DFT results

RPBE-D3(0) on r2SCAN+rVV10 geometries run on one H₂O molecule on suspended single-layer hexagonal BN containing a triangular four-atom vacancy, one N and its three neighbours removed, with 6 edge atoms each passivated by a single H (remark: r2SCAN+rVV10 missed its lab check on the few such cases measured; partly strain, at r2SCAN+rVV10's lattice constant) finished: permeation TS energy (gas-phase reference) = 0.58 eV, permeation barrier from the physisorbed state = 0.92 eV
r2SCAN+rVV10 run on one O2 molecule on free-standing monolayer 1H-MoS2 with a vacancy of one Mo and three of its S neighbours (cut from the upper face) (remark: r2SCAN+rVV10 missed its lab check on the few such cases measured; the defect has reconstructed, with an atom moved to another site; one such state, which may not be the lowest) finished: dissociative adsorption energy E_ads,diss, referenced to the gas-phase molecule = -4.07 eV